First-principles data

crystal; symmetry; case; functional; remark; integrated spin density summed over all Hf sites [electrons]; integrated spin density summed over all Nb sites [electrons]; integrated spin density summed over all O sites [electrons]
monoclinic hafnium oxide; P21/c, #14; (Nb_Hf + O_i) complex, 0 charge state, S = 1/2, symmetry close to C1; DFT-HSE06; this charge is never the stable one; -0.04; 0.00; 1.04